Simulation summary

At the PBE level, H₄NiO₂BrCl [No. 8] shows a mean distance between the nickel site and the 2 closest atoms of 2.061 angstrom.